Relaxed structures from a DFT study of Au on Ga's site at the Ga core of the perfect 60° dislocation in GaAs (F-43m)

They can include metastable forms and reference structures, such as a clean host or a free molecule. Learned potentials proposed many of the starting structures, and made any amorphous part.

The defect in the dipole's cell (As288AuGa287, charge +2), relaxed in r2SCAN:
576
Lattice="18.9511 -19.7375 -0.8986 22.6495 19.7375 0.508 0 0 16.0337" pbc="T T T"
As 24.924 -0.399 -0.154
Ga 27.184 0.543 -0.164
As 23.035 -3.689 0.022
Ga 18.339 -2.875 -0.003
Ga 25.351 -2.85 0.04
Ga 23.194 -6.159 0.146
As 16.096 -3.748 0.082
As 20.639 -16.86 0.206
Ga 23.021 -16.024 0.204
As 23.188 -13.557 0.236
As 25.607 -10.274 0.234
Ga 20.934 -9.445 0.222
As 20.883 -6.98 0.163
As 27.959 -6.924 0.216
Ga 16.27 -6.19 0.219
As 30.329 -3.459 0.215
Ga 16.12 -16.034 0.259
As 16.275 -13.579 0.321
Ga 25.553 -12.765 0.253
Ga 18.581 -12.736 0.261
As 18.628 -10.279 0.265
Ga 27.954 -9.443 0.277
Ga 30.301 -6.007 0.284
Ga 14.067 -9.481 0.379
As 14.011 -7.057 0.384
Ga 11.644 -3.009 0.408
As 11.135 -0.637 0.382
As 11.781 -10.295 0.504
Ga 32.836 -2.76 0.504
Ga 9.476 -6.363 0.615
As 7.162 -7.043 0.719
As 9.47 -3.982 0.746
As 40.42 -0.439 0.658
As 33.406 -0.316 0.742
Ga 35.864 0.451 0.709
As 36.455 2.867 0.824
Ga 5.169 -2.854 0.874
Ga 32.044 3.947 0.941
Ga 34.43 7.035 0.946
Ga 1.191 0.441 1.042
As 29.913 2.879 1.034
As 32.117 6.34 1.04
As 5.703 -0.438 1.07
Ga 8.128 0.336 1.068
As 8.819 2.745 1.139
Ga 27.556 7.104 1.218
As 27.517 9.518 1.248
Ga 29.815 10.288 1.154
Ga 11.356 3.453 1.271
As 11.314 6.001 1.256
Ga 13.651 6.92 1.334
As 13.657 9.44 1.282
Ga 22.973 10.28 1.347
Ga 25.33 13.588 1.335
Ga 25.465 3.734 1.425
As 18.406 6.151 1.414
As 25.317 6.186 1.353
Ga 20.712 6.98 1.407
As 20.669 9.443 1.377
Ga 16.001 10.266 1.353
As 23.027 12.738 1.377
As 16.063 12.754 1.357
Ga 18.421 13.552 1.396
As 25.502 16.042 1.418
As 16.255 2.835 1.472
As 23.22 2.862 1.521
Ga 18.559 3.686 1.503
As 18.616 16.018 1.457
Ga 20.989 16.859 1.462
As 14.448 -0.536 1.551
Ga 16.682 0.39 1.678
As 21.375 -0.437 1.766
Ga 23.636 0.424 1.761
As 28.496 -0.344 1.914
As 19.521 -3.71 2.024
Ga 21.804 -2.879 1.993
As 26.627 -3.641 2.082
Ga 14.931 -2.92 2.067
Ga 19.532 -16.02 2.216
Ga 22.041 -12.73 2.239
As 22.096 -10.263 2.229
Ga 24.429 -9.449 2.227
As 17.423 -7.008 2.225
As 24.396 -6.969 2.166
Ga 19.705 -6.167 2.158
Ga 26.727 -6.129 2.196
Ga 28.991 -2.772 2.177
As 17.194 -16.883 2.253
As 19.709 -13.561 2.26
Ga 15.181 -12.725 2.336
As 29.118 -10.322 2.3
Ga 17.486 -9.456 2.272
As 31.475 -6.896 2.321
As 15.2 -10.291 2.37
Ga 12.872 -6.262 2.404
As 12.745 -3.849 2.393
Ga 10.639 -9.52 2.529
Ga 33.851 -6.132 2.457
As 34.006 -3.645 2.504
As 10.614 -7.122 2.593
Ga 36.44 -2.872 2.567
Ga 6.073 -6.205 2.748
As 36.962 -0.438 2.676
Ga 39.347 0.421 2.667
Ga 8.46 -3.088 2.791
Ga 32.638 0.766 2.794
Ga 35.466 3.797 2.836
As 6.158 -3.775 2.856
As 33.149 3.134 2.929
As 35.536 6.217 2.933
As 2.263 -0.414 3.043
Ga 28.794 3.893 2.98
As 9.045 -0.723 3.095
Ga 4.643 0.439 3.072
As 5.199 2.865 3.106
Ga 7.65 3.622 3.138
Ga 30.992 7.114 3.061
As 30.965 9.515 3.134
Au 30.1 1.104 3.206
As 7.758 6.112 3.164
As 28.717 6.301 3.18
Ga 10.139 6.888 3.239
As 12.668 2.707 3.315
As 24.112 9.455 3.345
Ga 12.488 10.312 3.267
Ga 26.393 10.306 3.274
As 26.425 12.743 3.326
Ga 13.149 0.241 3.435
As 26.634 2.894 3.424
Ga 14.99 3.636 3.432
As 14.879 6.12 3.362
As 21.883 6.158 3.417
Ga 17.206 6.963 3.405
Ga 24.164 7.004 3.357
As 17.179 9.441 3.366
Ga 19.507 10.26 3.381
As 19.57 12.727 3.398
Ga 21.898 13.562 3.39
Ga 24.429 16.889 3.436
As 19.769 2.856 3.534
Ga 22.046 3.701 3.505
As 22.094 16.022 3.458
As 17.904 -0.441 3.729
Ga 20.17 0.411 3.73
Ga 27.058 0.443 3.742
As 24.816 -0.439 3.808
As 23.017 -3.709 4.028
Ga 18.339 -2.876 4.005
Ga 25.328 -2.875 4.037
As 16.096 -3.748 4.091
As 20.638 -16.86 4.215
Ga 23.02 -16.023 4.212
As 23.187 -13.557 4.244
As 25.607 -10.275 4.242
Ga 20.93 -9.451 4.23
As 20.875 -6.989 4.171
As 27.959 -6.925 4.225
Ga 16.271 -6.189 4.228
Ga 23.185 -6.173 4.154
As 30.342 -3.46 4.239
Ga 16.115 -16.03 4.265
As 16.272 -13.578 4.329
Ga 25.553 -12.765 4.261
Ga 18.579 -12.738 4.269
As 18.624 -10.282 4.273
Ga 27.955 -9.444 4.285
Ga 30.304 -6.01 4.302
Ga 14.072 -9.477 4.389
As 14.012 -7.055 4.393
Ga 11.642 -3.014 4.416
As 11.134 -0.641 4.391
As 11.787 -10.283 4.513
Ga 32.866 -2.763 4.503
Ga 9.474 -6.369 4.623
As 7.161 -7.054 4.727
As 40.414 -0.436 4.668
As 33.51 -0.335 4.747
Ga 35.933 0.456 4.689
As 9.469 -3.987 4.755
As 36.448 2.876 4.833
Ga 5.169 -2.854 4.883
As 29.95 3.126 5.031
Ga 32.184 3.99 4.994
Ga 34.449 7.051 4.959
As 5.704 -0.438 5.079
Ga 8.129 0.336 5.076
Ga 1.188 0.442 5.051
As 8.819 2.745 5.148
As 32.133 6.373 5.051
Ga 27.571 7.045 5.215
Ga 29.814 10.275 5.16
Ga 11.357 3.452 5.28
As 11.314 6 5.265
Ga 13.651 6.919 5.343
As 13.657 9.439 5.292
As 27.528 9.473 5.253
Ga 25.33 13.589 5.344
Ga 25.462 3.731 5.401
As 18.406 6.15 5.423
As 25.316 6.177 5.355
Ga 20.712 6.979 5.416
As 20.668 9.442 5.386
Ga 16 10.266 5.362
Ga 22.972 10.278 5.356
As 23.027 12.737 5.386
As 16.061 12.755 5.367
Ga 18.42 13.552 5.404
As 25.502 16.042 5.427
As 16.255 2.834 5.481
As 23.219 2.857 5.524
Ga 18.559 3.684 5.513
As 18.615 16.019 5.465
Ga 20.988 16.861 5.47
As 14.447 -0.537 5.56
Ga 16.68 0.388 5.686
As 21.369 -0.44 5.778
Ga 23.63 0.419 5.774
As 28.219 -0.372 5.858
Ga 30.303 0.778 5.871
As 19.518 -3.714 6.033
Ga 21.8 -2.883 6.003
As 26.599 -3.667 6.089
Ga 14.93 -2.922 6.076
Ga 19.528 -16.022 6.223
Ga 22.038 -12.734 6.247
As 22.092 -10.268 6.238
Ga 24.424 -9.456 6.236
As 17.421 -7.01 6.233
As 24.388 -6.981 6.175
Ga 19.702 -6.17 6.167
Ga 26.717 -6.146 6.205
Ga 28.941 -2.777 6.159
As 17.189 -16.883 6.26
As 19.706 -13.564 6.268
Ga 15.179 -12.729 6.348
As 29.118 -10.322 6.309
Ga 17.485 -9.459 6.282
As 31.477 -6.9 6.333
As 15.199 -10.294 6.379
Ga 12.87 -6.265 6.414
As 12.744 -3.852 6.402
Ga 10.636 -9.526 6.541
Ga 33.852 -6.13 6.467
As 34.007 -3.642 6.519
As 10.611 -7.127 6.601
Ga 36.44 -2.87 6.574
As 36.955 -0.436 6.695
Ga 39.34 0.421 6.679
Ga 6.074 -6.208 6.754
Ga 8.46 -3.09 6.799
Ga 32.544 0.725 6.775
As 6.159 -3.777 6.863
Ga 35.456 3.788 6.866
As 35.537 6.21 6.945
As 33.165 3.076 6.975
As 9.045 -0.724 7.103
As 2.262 -0.413 7.051
Ga 4.642 0.44 7.08
As 5.199 2.865 7.114
Ga 7.649 3.623 7.146
Ga 30.999 7.103 7.084
As 30.96 9.506 7.144
Ga 28.755 3.806 7.164
As 7.757 6.113 7.172
As 28.736 6.239 7.184
Ga 10.138 6.888 7.248
As 12.669 2.707 7.324
Ga 12.488 10.31 7.277
Ga 26.398 10.294 7.27
As 26.427 12.734 7.328
Ga 13.15 0.241 7.445
As 26.577 2.877 7.432
Ga 14.991 3.636 7.442
As 14.879 6.12 7.371
As 21.884 6.156 7.425
Ga 17.207 6.963 7.413
Ga 24.165 6.999 7.364
As 17.179 9.44 7.375
As 24.114 9.451 7.35
Ga 19.507 10.26 7.389
As 19.57 12.728 7.406
Ga 21.897 13.563 7.398
Ga 24.427 16.891 7.443
As 19.772 2.856 7.543
Ga 22.05 3.7 7.513
As 22.094 16.023 7.465
As 17.902 -0.443 7.739
Ga 20.166 0.41 7.741
As 24.807 -0.446 7.831
Ga 27.029 0.471 7.808
As 23.012 -3.714 8.038
Ga 18.338 -2.877 8.015
As 16.095 -3.749 8.1
Ga 25.32 -2.88 8.051
As 20.637 -16.86 8.222
Ga 23.019 -16.024 8.22
Ga 20.929 -9.454 8.239
As 20.873 -6.993 8.18
As 27.958 -6.926 8.233
Ga 16.269 -6.191 8.236
Ga 23.182 -6.177 8.163
As 30.331 -3.443 8.227
Ga 16.115 -16.036 8.277
As 16.273 -13.582 8.34
As 23.187 -13.558 8.252
Ga 25.553 -12.766 8.27
Ga 18.577 -12.741 8.279
As 18.623 -10.284 8.282
As 25.606 -10.276 8.251
Ga 27.954 -9.444 8.294
Ga 30.299 -5.999 8.303
Ga 14.07 -9.48 8.397
As 14.011 -7.057 8.402
Ga 11.643 -3.013 8.425
As 11.135 -0.64 8.401
As 11.785 -10.289 8.523
Ga 32.865 -2.742 8.515
Ga 9.474 -6.368 8.631
As 7.161 -7.053 8.735
As 40.415 -0.436 8.677
As 33.477 -0.315 8.745
Ga 35.888 0.442 8.707
As 9.47 -3.986 8.763
As 36.454 2.864 8.849
Ga 5.168 -2.853 8.889
Ga 32.138 3.967 9.011
Ga 34.445 7.043 8.97
As 5.701 -0.437 9.087
Ga 8.128 0.336 9.084
Ga 1.186 0.442 9.058
As 32.132 6.354 9.069
As 8.818 2.745 9.156
As 29.91 3.092 9.159
Ga 27.578 7.04 9.219
As 27.53 9.47 9.249
Ga 29.815 10.276 9.169
Ga 11.356 3.452 9.288
As 11.314 6.001 9.273
As 13.657 9.439 9.301
Ga 25.33 13.588 9.345
Ga 25.455 3.735 9.441
As 18.408 6.15 9.432
As 25.319 6.179 9.363
Ga 13.651 6.919 9.352
Ga 20.714 6.979 9.424
As 20.669 9.442 9.394
Ga 16.001 10.267 9.37
Ga 22.973 10.278 9.361
As 23.027 12.737 9.392
As 16.063 12.756 9.376
Ga 18.421 13.554 9.413
As 25.501 16.042 9.433
As 16.259 2.835 9.491
As 23.216 2.853 9.537
Ga 18.564 3.685 9.522
As 18.616 16.021 9.474
Ga 20.988 16.861 9.478
As 14.451 -0.535 9.571
Ga 16.686 0.39 9.699
As 21.362 -0.442 9.792
As 28.273 -0.364 9.849
Ga 23.62 0.415 9.791
As 19.518 -3.714 10.043
Ga 21.8 -2.883 10.013
As 26.605 -3.661 10.098
Ga 14.932 -2.92 10.085
Ga 30.268 0.898 10.11
Ga 19.53 -16.022 10.233
As 22.093 -10.267 10.247
Ga 24.425 -9.454 10.245
As 17.421 -7.01 10.242
As 24.39 -6.978 10.184
Ga 19.702 -6.17 10.176
Ga 26.718 -6.141 10.213
Ga 28.952 -2.778 10.166
As 17.194 -16.885 10.269
As 19.708 -13.564 10.277
Ga 22.039 -12.733 10.256
As 29.118 -10.321 10.318
Ga 17.485 -9.458 10.29
As 31.475 -6.891 10.336
Ga 15.18 -12.728 10.357
As 15.2 -10.293 10.388
Ga 12.873 -6.261 10.422
As 12.746 -3.848 10.411
Ga 10.641 -9.518 10.549
Ga 33.851 -6.126 10.474
As 34.009 -3.64 10.524
As 10.615 -7.12 10.61
Ga 36.442 -2.866 10.584
As 36.958 -0.433 10.698
Ga 39.337 0.419 10.688
Ga 6.074 -6.205 10.761
Ga 8.461 -3.088 10.806
Ga 32.568 0.725 10.809
As 6.159 -3.775 10.87
Ga 35.459 3.79 10.871
As 33.171 3.083 10.985
As 35.54 6.212 10.955
As 9.045 -0.722 11.111
As 2.257 -0.413 11.061
Ga 4.638 0.439 11.089
As 5.197 2.865 11.122
Ga 30.999 7.116 11.097
Ga 7.648 3.623 11.154
Ga 28.768 3.906 11.177
As 7.757 6.113 11.181
As 28.718 6.312 11.224
As 30.966 9.517 11.154
As 12.669 2.708 11.332
Ga 10.138 6.889 11.256
Ga 12.487 10.315 11.283
Ga 26.397 10.299 11.27
As 26.427 12.738 11.33
Ga 14.992 3.637 11.45
As 14.88 6.12 11.379
As 21.887 6.156 11.433
Ga 17.207 6.964 11.422
Ga 24.168 7.003 11.374
As 17.18 9.442 11.383
As 24.114 9.454 11.356
Ga 19.508 10.262 11.397
As 19.57 12.73 11.415
Ga 21.898 13.564 11.406
Ga 13.15 0.243 11.452
As 26.606 2.912 11.454
Ga 22.055 3.7 11.528
As 22.092 16.025 11.475
Ga 24.426 16.89 11.451
As 19.776 2.856 11.555
As 17.911 -0.439 11.755
As 24.835 -0.431 11.837
Ga 20.18 0.412 11.762
Ga 27.057 0.499 11.802
As 23.02 -3.705 12.048
Ga 18.342 -2.874 12.025
As 16.098 -3.746 12.109
Ga 25.331 -2.87 12.061
As 20.637 -16.861 12.232
Ga 23.019 -16.024 12.229
Ga 20.931 -9.45 12.248
As 20.877 -6.988 12.189
As 27.959 -6.923 12.242
Ga 16.272 -6.188 12.245
Ga 23.186 -6.17 12.171
As 30.337 -3.44 12.238
Ga 16.118 -16.036 12.283
As 16.275 -13.581 12.348
As 23.187 -13.558 12.261
Ga 25.553 -12.765 12.279
Ga 18.579 -12.739 12.287
As 18.625 -10.282 12.291
As 25.607 -10.274 12.26
Ga 27.955 -9.442 12.303
Ga 30.301 -5.997 12.311
Ga 14.072 -9.476 12.405
As 14.014 -7.053 12.41
Ga 11.644 -3.01 12.433
As 11.134 -0.638 12.408
As 11.787 -10.285 12.532
Ga 32.872 -2.745 12.524
Ga 9.477 -6.364 12.64
As 7.162 -7.043 12.743
As 40.404 -0.434 12.691
Ga 35.901 0.438 12.716
As 9.47 -3.982 12.771
As 33.503 -0.326 12.765
Ga 5.169 -2.853 12.897
As 36.459 2.863 12.854
Ga 32.133 3.968 13.018
Ga 34.442 7.047 12.977
As 5.703 -0.438 13.094
Ga 8.128 0.336 13.092
Ga 1.18 0.441 13.072
As 32.131 6.359 13.079
As 8.818 2.746 13.164
As 29.888 3.144 13.177
Ga 27.558 7.093 13.239
Ga 29.816 10.287 13.177
Ga 11.356 3.453 13.296
As 11.314 6.002 13.281
As 13.658 9.441 13.307
As 27.52 9.51 13.265
As 18.408 6.151 13.439
As 25.317 6.19 13.376
Ga 13.651 6.921 13.358
Ga 20.715 6.98 13.432
As 20.67 9.443 13.401
Ga 16.001 10.269 13.378
Ga 22.975 10.279 13.37
As 23.028 12.737 13.4
As 16.061 12.759 13.384
Ga 18.42 13.556 13.422
Ga 25.331 13.587 13.352
As 25.503 16.041 13.439
As 16.257 2.836 13.498
Ga 18.562 3.686 13.53
Ga 25.47 3.744 13.46
As 18.612 16.023 13.487
Ga 20.985 16.863 13.489
As 14.448 -0.534 13.577
As 23.23 2.86 13.552
Ga 16.681 0.391 13.705
As 21.403 -0.429 13.811
Ga 23.677 0.428 13.818
As 28.29 -0.345 13.862
Ga 21.81 -2.874 14.024
As 19.526 -3.706 14.052
As 26.615 -3.651 14.107
Ga 14.932 -2.918 14.093
Ga 19.53 -16.022 14.242
As 24.394 -6.972 14.192
Ga 19.707 -6.163 14.184
Ga 26.723 -6.133 14.221
Ga 28.961 -2.762 14.175
Ga 30.252 0.962 14.16
As 17.193 -16.885 14.278
As 19.709 -13.562 14.286
Ga 22.04 -12.731 14.265
As 22.095 -10.265 14.255
As 29.118 -10.321 14.326
Ga 17.488 -9.453 14.298
Ga 24.427 -9.45 14.253
As 17.425 -7.005 14.251
As 31.476 -6.896 14.343
Ga 15.183 -12.723 14.363
As 15.203 -10.289 14.396
Ga 12.875 -6.257 14.43
As 12.746 -3.846 14.419
Ga 33.85 -6.125 14.485
As 34.001 -3.637 14.542
Ga 10.644 -9.511 14.557
As 10.617 -7.115 14.619
Ga 36.434 -2.866 14.598
As 36.934 -0.431 14.727
Ga 39.326 0.42 14.708
Ga 6.074 -6.203 14.771
Ga 8.461 -3.087 14.815
Ga 32.557 0.745 14.788
As 6.159 -3.772 14.879
Ga 35.464 3.799 14.869
As 33.183 3.09 14.986
As 35.542 6.217 14.96
As 9.045 -0.721 15.119
As 2.264 -0.415 15.066
Ga 4.642 0.438 15.096
As 5.199 2.865 15.131
Ga 30.996 7.137 15.1
Ga 7.65 3.623 15.162
Ga 28.81 3.972 15.232
As 7.758 6.113 15.189
As 28.709 6.366 15.23
As 30.969 9.534 15.161
As 12.669 2.709 15.34
Ga 10.138 6.889 15.264
Ga 12.488 10.313 15.291
Ga 26.39 10.314 15.288
As 26.424 12.749 15.344
As 14.88 6.122 15.387
As 21.885 6.159 15.442
Ga 17.207 6.964 15.429
Ga 24.165 7.005 15.387
As 17.18 9.442 15.39
As 24.112 9.456 15.369
Ga 19.509 10.261 15.405
As 19.571 12.728 15.422
Ga 21.899 13.562 15.414
Ga 13.149 0.243 15.46
As 26.641 2.94 15.467
Ga 14.99 3.638 15.457
Ga 22.051 3.702 15.534
As 22.094 16.023 15.482
Ga 24.429 16.887 15.459
As 19.773 2.858 15.56
As 17.905 -0.441 15.755
Ga 20.171 0.412 15.758
